| Crystal | Case | Functional | Remark | Isotropic ¹³⁹La hyperfine coupling a [MHz] | Axial ¹³⁹La hyperfine coupling b (A∥ = a + 2b) [MHz] |
|---|---|---|---|---|---|
| A-lanthanum(III) oxide | oxygen vacancy (V_O), charge -1, spin 1/2, on the O site with 6 La at a mean 2.73 Å, about C3v symmetry, nucleus: La with 6 O at 2.37 to 2.85 Å, 3.72 Å from the atom with the most spin, mean of 3 alike | r²SCAN on HSE06 geometries | hardly checked against measurements for such a metal; this charge is never the stable one; the defect's images may have set the spin's place; the orbital term is left out, and may be large; the isotropic part lacks core polarization | 18.8 | 5.84 |